Simulation summary

GGA-PBEsol run on trigonal C4Ta2TiV5 (space group P3m1, No. 156), -4.5% biaxial strain parallel to (0001) finished: lattice constant a = 2.818 Å, lattice constant c = 19.00 Å, density = 9.054 g/cm³, mean distance to the nearest neighbour = 2.014 Å, shortest distance from Ti to its first shell of neighbours = 2.069 Å, longest distance from Ti to its first shell of neighbours = 2.069 Å
DFT-LDA run on monoclinic Ga2InP3 (space group Cc, No. 9) finished: lattice constant a = 6.772 Å, lattice constant b = 11.75 Å, lattice constant c = 6.761 Å, density = 4.540 g/cm³, mean distance to the nearest neighbour = 2.361 Å, β of the conventional cell = 109.3 °
GGA-PBE run on Nb4AlC3 (space group P63/mmc) finished: lattice constant a = 3.146 Å, lattice constant c = 24.29 Å, density = 6.935 g/cm³, mean distance to the nearest neighbour = 2.285 Å [experimental value: a = 3.12, c = 24.12 Å (MAX phase), density 7 g/cm³ (413 MAX phase)]
GGA-PBEsol run on tetragonal Ca5OSe4 (space group I4/mmm, No. 139) finished: lattice constant a = 4.067 Å, lattice constant c = 28.11 Å, density = 3.801 g/cm³, mean distance to the nearest neighbour = 2.672 Å, shortest distance from Se to its first shell of neighbours = 2.712 Å, longest distance from Se to its first shell of neighbours = 3.133 Å
GGA-PBEsol run on Au6BSi2 (space group P-62m) finished: lattice constant a = 7.781 Å, density = 14.27 g/cm³, mean distance to the nearest neighbour = 2.472 Å
GGA-PBEsol run on orthorhombic NbO5Ta (space group Pmn21, No. 31) finished: lattice constant a = 3.834 Å, lattice constant b = 3.901 Å, lattice constant c = 12.96 Å, density = 6.066 g/cm³, mean distance to the nearest neighbour = 1.885 Å, shortest distance from Nb to its first shell of neighbours = 1.802 Å
GGA-PBE run on Ir3Ni5Ge2Si6 (space group Pm), -2% biaxial strain in the (001) plane finished: lattice constant a = 5.184 Å, lattice constant b = 3.412 Å, lattice constant c = 12.09 Å, density = 9.196 g/cm³, mean distance to the nearest neighbour = 2.335 Å, shortest distance from Ni to its first shell of neighbours = 2.272 Å
GGA-PBE run on rhombohedral AlAsInSb (space group R3m, No. 160) finished: lattice constant a = 4.395 Å, lattice constant c = 21.41 Å, density = 4.709 g/cm³, mean distance to the nearest neighbour = 2.585 Å